Calculated properties

According to v2-sregTM, tetragonal SrLaRu₂Ge₂ (P4mm) (strained +6.75% in shear between [100] and [001]) has an electronic density of states near the Fermi level (within about 0.2 eV) of 0.739 states/eV per atom. According to r2SCAN0, trigonal AlSiO₃ (P-31m) (under biaxial strain of +1.5% in the (0001) plane) has a calculated minimum direct band gap of 8.130 eV. At the PET-OMat-S (machine-learned potential) level, Nb2AlN (P63/mmc) shows a B0 of 183 GPa. At the r²SCAN level, tetragonal RhCo₃Ni₂Ga₆ (I4/mmm) (under biaxial strain of +3% in the (110) plane) shows a unit-cell edge length a of 4.091 Å, a length of lattice vector c of 17.98 Å, a mass density of 9.017 g/cm^3, a mean distance to the closest neighbouring atom of 2.527 Å, a distance from cobalt to the closest atom in its first coordination shell of 2.523 Å and a d_max from Co to its first coordination shell of 2.561 Å. At the r²SCAN level, tetragonal Pb₂KCuS₂F₂ (P-4m2) (remark: doubtful) shows a hole eff. mass (directional harmonic avg.) of 1.313 mₑ. At the r²SCAN level, rhombohedral AsRhF₆ (R-3) shows a calculated E_gap of 1.66 eV. At the r²SCAN level, tetragonal Lu₃O₄Br (P4/mmm) shows a mass density of 8.490 g/cm^3, a mean distance to the closest neighbouring atom of 2.318 Å, a unit-cell edge length a of 3.841 Å, a length of lattice vector c of 8.868 Å and a ⟨dNN⟩ (Br site, 20-fold coordination) of 3.616 Å. According to GGA-PBEsol, hexagonal KTaO₂ (P6₃/mmc) has a mass density of 8.473 g/cm^3, a mean distance to the closest neighbouring atom of 2.256 Å, a unit-cell edge length a of 2.985 Å, a length of lattice vector c of 12.81 Å and a ⟨dNN⟩ (K site, 6-fold coordination) of 2.579 Å. According to MACE-MPA-0+D3(BJ) (machine-learned potential), orthorhombic LaZrNO₂ (Pmma) has a formation enthalpy of -2.79 eV atom⁻¹. According to r²SCAN, orthorhombic TiCoPtAl (Pmma) (under uniaxial strain of +1.5% in the [010] direction) has a calculated E_gap of 0.00 eV. At the SCAN+rVV10 level, orthorhombic Au₃Ga (Pnma) (remark: doubtful: it includes the strain energy of another functional's geometry) shows an energy relative to the Immm phase of -33.30 meV atom⁻¹. According to PET-MAD-S 1.6 (machine-learned potential), orthorhombic BaCaZnS₃ (Cmcm) (remark: without LO-TO splitting) has a top zone-centre optical mode of 319 1/cm. At the MACE-MPA-0 (machine-learned potential) level, tetragonal AgMn₂GaTe₄ (I-42m) (remark: not the ground state) shows an average volume per atom of 32.2 Å³ per atom. According to HSE06, tetragonal Mn₅Fe₂Pt₃ (P4/mmm) (using the Mn₅Fe₂Ni₃ cell parameters) has a net spin moment of 2.10 μB per atom. According to PET-MAD-S 1.6+D3(BJ) (machine-learned potential), tetragonal LiIn₃P₂Te₂ (P-4m2) has a formation enthalpy of -0.56 eV atom⁻¹. At the HSE06 level, trigonal PbNi₂F₆ (P-31m) shows a net spin moment of 0.44 μB per atom.